First-principles data

1. LaYC4 (P4/mmm), 1 + 1 superlattice: r²SCAN-L volume 15 Å³/atom
2. Fe₂Ni₂TaZn (Imm2), 1 + 1 superlattice: PBEsol mean distance from Ni to its 6 nearest neighbours 2.341 Å
3. CoRuSc₄ (I422): OFR2 density of states within about 0.4 eV of the Fermi level 0.993 states/eV per atom
4. PNBr2 (Cmc21): GLLB-SC mean electron mass 1.71 m_e
5. TiCoRhSi (Cmmm), 2 + 2 superlattice: PBEsol density 7.941 g/cm³, mean distance to the nearest neighbour 2.539 Å, lattice constant a 5.457 Å, lattice constant b 6.687 Å, lattice constant c 10.90 Å, mean distance from Rh to its 12 nearest neighbours 2.644 Å
6. SnY (Cmcm): r²SCAN-L density of states within about 0.4 eV of the Fermi level 0.555 states/eV per atom
7. ordered Cs₀.₅Na₀.₅ZnAs₀.₅P₀.₅ (P4mm), 1 + 1 superlattice: r2SCAN hole mass (harmonic mean over directions) 0.439 m_e
8. ordered InP₀.₅As₀.₂₅Sb₀.₂₅ (I-4): GFN1-xTB (tight binding) shear modulus (Hill average) 14.87 GPa, Young's modulus (Hill average) 41.18 GPa, elastic constant C11 74.18 GPa, elastic constant C12 51.71 GPa, elastic constant C13 52.26 GPa, elastic constant C33 72.11 GPa
9. AgInSTe (R3m): r2SCAN volume 29 Å³/atom
10. Al₂LuNi (Cmcm): r2SCAN lattice constant a 4.009 Å, lattice constant b 9.873 Å, lattice constant c 6.778 Å, density 7.121 g/cm³, mean distance to the nearest neighbour 2.511 Å, mean distance from Ni to its 9 nearest neighbours 2.609 Å
11. Y4PdAuPb2 (P-1), 2 + 2 superlattice: r2SCAN mean distance from Au to its 9 nearest neighbours 3.128 Å
12. AgIn₃Sb₂Se₂ (P-4m2): r²SCAN+rVV10 (remark: doubtful: it includes the strain energy of another functional's geometry) energy of formation -0.3 eV/atom
13. Ta2Zr2In2AlGa (P4mm), 1 + 1 superlattice: PET-OMAD-S (machine-learned potential) energy of formation -0.2 eV/atom
14. Cu₂SSnTe₂ (Imm2): HSE06 energy of formation -0.3 eV/atom
15. PbSnTi₆ (F4₁32), 2 + 2 superlattice: rMS-RPBEl density of states within about 0.4 eV of the Fermi level 1.352 states/eV per atom
16. Mg₂P₂Sr (I4/mmm): HSE06 energy of formation -0.9 eV/atom